First-principles data

At the MS-B86bl level, zinc incorporated on the manganese sublattice in orthorhombic HMnOCl (space group #36) (substituted fraction x = 1/8) (remark: doubtful: it includes the strain energy of another functional's geometry) shows a substitution energy of 0.75 eV.
According to PET-OMAD-S (machine-learned potential), Ru substituting for Zr in Al4Zr2C5 (space group R-3m) (1 in 8) has a substitution energy of 3.80 eV.
At the mBEEF level, chlorine incorporated on the oxygen sublattice in cubic Ra2CaPtO6 (space group #225) (substituted fraction x = 1/24) (remark: doubtful: it includes the strain energy of another functional's geometry) shows a substitution energy of 0.84 eV.
At the DFT-LDA level, bromine incorporated on the oxygen sublattice (4-fold site) in GdFeO3-type lanthanum titanium trioxide (substituted fraction x = 1/24) (remark: doubtful: it includes the strain energy of another functional's geometry) shows a substitution energy of 6.84 eV.